Within ωB97M-V//r²SCAN+rVV10, hydridodimethylaluminium adsorbed on a full inhibitor layer of (dimethylamino)trimethylsilane (bound by SiMe3(NMe2) + H* → SiC3H9* + C2H7N; 2.8 per nm²), less one molecule per cell, on amorphous SiO2 with 4.1 OH per nm² (1.45 nm² cell) (remark: not checked against measurements; one patch of a glass that a learned potential made; the slab has a lower form) is found to have an energy of molecular adsorption, with negative values meaning bound of -0.98 eV.

Within transition-state theory on rev-vdW-DF2//r²SCAN+rVV10, H2 adsorbed on a full inhibitor layer of diethyl sulfide (bound by Et2S → C2H5S* + C2H5*; 2.5 per nm²) on bare Ru(0001) slab (lateral cell area: 1.57 nm²) (remark: r2SCAN+rVV10 missed its lab check on layers' densities and losses; a bond of the adsorbed molecule is much longer than in the gas; the reference surface relaxed to a lower form) is found to have an Arrhenius Ea for molecular desorption at 250 °C of 0.35 eV, a log10(k_des/s⁻¹) for molecular desorption at 150 °C of 10.4, a log10(k_des/s⁻¹) for molecular desorption at 250 °C of 11.2, a log10(k_des/s⁻¹) for molecular desorption at 350 °C of 11.7 and a log10(k_des/s⁻¹) for molecular desorption at 450 °C of 12.1.

Tetrakis(dimethylamido)hafnium adsorbed on a full inhibitor layer of phenol (bound by phenol → C6H5O* + ½ H2; 2.7 per nm²), less one molecule per cell, on bare W(110) slab (surface cell area 1.48 nm², p = 10 Pa) was studied in transition-state theory on r²SCAN+rVV10 (remark: not checked against measurements; its electronic state is in doubt; with estimated vibrations), where its log10 of the equilibrium fractional coverage of the molecular (non-dissociated) precursor state at 250 °C, ignoring its reactions equals -5.5.

Within HSE06-D3(BJ)//r²SCAN+rVV10, the reaction O-H* + CoCp2 → O-Co(C5H5)* + CpH (CoCp2 = bis(cyclopentadienyl)cobalt) on amorphous HfO2 with 6.7 OH per nm² (1.19 nm² cell) (remark: not checked against measurements; one patch of a glass that a learned potential made) is found to have a reaction energy to the adsorbed products, relative to the separated reactants of -0.42 eV.

The reaction F* + HfCl4 → Cl* + HfFCl3 at a full inhibitor layer of aniline (bound by aniline → aniline*; 0.9 per nm²) on a-Al2O3 surface covered with fluorine at 7.2 atoms/nm² (surface cell area 1.11 nm², p = 10 Pa) was studied in transition-state theory on HSE06-D3(BJ)//r²SCAN+rVV10 (remark: not checked against measurements; in the adsorbed product the ligand only bridges to the surface; one patch of a glass that a learned potential made; the slab has a lower form; with estimated vibrations), where its log10(r_net / s⁻¹) per site at 150 °C, competing reactions neglected equals 2.4, its log10(r_net / s⁻¹) per site at 250 °C, competing reactions neglected equals 4.1 and its log10(r_net / s⁻¹) per site at 350 °C, competing reactions neglected equals 4.0.

The reaction Y(MeCp)3 → C18H20Y* + H* (by C-H scission, on the surface's metal atoms; Y(MeCp)3 = tris(methylcyclopentadienyl)yttrium) on pristine TiN(100) (lateral cell area: 1.16 nm²) was studied in r²SCAN+rVV10 (remark: not checked against measurements), where its reaction energy to the adsorbed products, relative to the separated reactants equals -1.30 eV.

Within transition-state theory on optB88-vdW//r²SCAN+rVV10, MoF6 adsorbed on a full inhibitor layer of ethanol (bound by EtOH → C2H5O* + ½ H2; 5.9 per nm²), less one molecule per cell, on bare Mo(110) slab (lateral cell area: 1.54 nm²) (remark: not checked against measurements; the inhibitors move aside, over an unknown barrier; the reference layer relaxed to a lower form; with estimated vibrations) is found to have an Arrhenius Ea for molecular desorption at 400 °C of 3.32 eV, a log10(k_des/s⁻¹) for molecular desorption at 250 °C of -15.8, a log10(k_des/s⁻¹) for molecular desorption at 400 °C of -8.6 and a log10(k_des/s⁻¹) for molecular desorption at 550 °C of -4.1.

Tetrakis(dimethylamido)hafnium adsorbed on a full inhibitor layer of 1,2-ethanedithiol (bound by ethanedithiol + NH2* → C2H5S2* + NH3; 3.4 per nm²), less one molecule per cell, on a-Si3N4 slab terminated by NH2 (4.3 nm⁻²) and NH (4.3 nm⁻²) (surface cell area 1.16 nm², p = 10 Pa) was studied in transition-state theory on r²SCAN+rVV10 (remark: not checked against measurements; one patch of a glass that a learned potential made; the reference layer relaxed to a lower form; the slab has a lower form; with estimated vibrations), where its log10 of the equilibrium fractional coverage of the molecular (non-dissociated) precursor state at 250 °C, ignoring its reactions equals -7.7.

Within transition-state theory on r²SCAN+rVV10, the reaction HfCl4 → HfCl3* + Cl* at a full inhibitor layer of 1,3-diisopropylimidazol-2-ylidene (bound by IiPr → IiPr*; 1.3 per nm²) on bare Cu(111) slab (surface cell area 1.48 nm², p = 10 Pa) (remark: not checked against measurements; from a constrained structure, not a true saddle; the top may be a constrained point on the way into the layer; with estimated vibrations) is found to have a kB T² d ln k/dT for the reaction from the adsorbed state at 250 °C of 0.31 eV, a log10 of the pre-exponential factor for the reaction from the adsorbed state in s⁻¹ at 250 °C of 12.1, a lg(k/s⁻¹) for the reaction starting from the adsorbed state, 250 °C of 9.1, a common logarithm of the rate coefficient for the reverse process (per second) at 250 °C of 2.9 and a lg(rf / s⁻¹) per site, reverse reaction excluded, T = 250 °C of 0.9.

Within transition-state theory on optB88-vdW//r²SCAN+rVV10, the reaction MoO2(acac)* + H2 → MoHO(OH)(acac)* on Cu2O(100) with 5.6 bridging OH per nm² (a model of copper's native oxide), carrying the product of O-H* + MoO2(acac)2 → O-MoO2(acac)* + Hacac (surface cell area 1.43 nm², p = 10 Pa) (remark: not checked against measurements; the precursor's own reaction is doubtful; the product can fall back, so it assumes a further step that takes 1 s; with estimated vibrations) is found to have a log10(r_net / s⁻¹) per site at 150 °C, competing reactions neglected of -16.0, a log10(r_net / s⁻¹) per site at 250 °C, competing reactions neglected of -15.1, a log10(r_net / s⁻¹) per site at 350 °C, competing reactions neglected of -14.5 and a log10(r_net / s⁻¹) per site at 450 °C, competing reactions neglected of -14.0.

Within HSE06-D3(BJ)//r²SCAN+rVV10, H2 adsorbed on a full inhibitor layer of bis(dimethylamino)dimethylsilane (bound by SiMe2(NMe2)2 + H* → SiC4H12N* + C2H7N; 2.0 per nm²) on amorphous MoO3 surface bearing 4.1 OH groups per square nanometer, a model of the native oxide on Mo metal (lateral cell area: 1.46 nm²) (remark: r2SCAN+rVV10 missed its lab check on layers' densities and losses; one patch of a glass that a learned potential made) is found to have an energy of molecular adsorption, with negative values meaning bound of -0.15 eV.

Within transition-state theory on r²SCAN+rVV10, the reaction Si-H* + Mo(NtBu)2(NMe2)2 → Si-Mo(NtBu)2(NMe2)* + HNMe2 (Mo(NtBu)2(NMe2)2 = bis(tert-butylimido)bis(dimethylamido)molybdenum) on silicon (100) surface, 2×1 dimer reconstruction, with one hydrogen atom on each dimer atom (surface cell area 2.36 nm², p = 10 Pa) (remark: this method missed its lab check on sticking probabilities; a higher saddle may lie on the way) is found to have a log10(r_net / s⁻¹) per site at 150 °C, competing reactions neglected of -1.6, a log10(r_net / s⁻¹) per site at 250 °C, competing reactions neglected of -1.8, a log10(r_net / s⁻¹) per site at 350 °C, competing reactions neglected of -1.9 and a log10(r_net / s⁻¹) per site at 450 °C, competing reactions neglected of -1.9.